Simulation summary

O-site N next to La-site Si in A-type La₂O₃ (charge +3, spin 1/2, on the O site with 4 La at a mean 2.39 Å, about C1 symmetry, nucleus: La with 7 O at 2.30 to 2.86 Å, 3.63 Å from the atom with the most spin) was studied in DD-PBE0 on HSE06 geometries (remark: the isotropic part lacks core polarization), where its isotropic part of the ¹³⁹La hyperfine tensor equals 8.25 MHz and its b(¹³⁹La) (A∥ = a_iso + 2b) equals 3.45 MHz.
Within ωB97M-V/SMD//B3LYP-D4 with no outer waters, aqueous [Ge(C6H4NO2)(OH)5]²⁻ (octahedral, singlet, ligand bound by 1 carboxyl O; ligand, in any protonation state: picolinate) is found to have a Wiberg bond index between Ge and the carboxyl O of the ligand of 0.24, a Ge–OH Wiberg bond index (min) of 0.58 and a maximum germanium–hydroxide bond order (Wiberg) of 0.62.
Within r²SCAN+rVV10, the band of the C-H stretch of CH2 bonded to two C (the higher in wavenumber of 2 such; one mode per cell) at the reacting site after the step Ru(chd)(CO)3 → Ru(chd)(CO)2* + CO (chd = 1,3-cyclohexadiene) on hydroxylated α-Al2O3(0001), with 15.3 bridging OH per nm² (1.4 nm² cell) (remark: such values missed their lab check in r2SCAN+rVV10; the product may have lower forms) is found to have a ν̃_harm of 3041 cm^-1, an anharmonic vibrational frequency in the Morse approximation of 2906 cm^-1 and a harmonic band position after H → D exchange of 2252 cm^-1.
An ordered alloy with Y on 1 of 8 In sites in InP in F-43m (neutral In7YP8 cell of symmetry F-43m, in tension along [111], other stresses relaxed) was studied in r²SCAN, where its E_strain at tensile strain ε = 15% equals 148.1 meV per atom, its E_strain at tensile strain ε = 15.8% equals 160.6 meV per atom, its E_strain at tensile strain ε = 16.2% equals 168.9 meV per atom, its E_strain at tensile strain ε = 16.9% equals 179.4 meV per atom and its E_strain at tensile strain ε = 17.5% equals 189.3 meV per atom.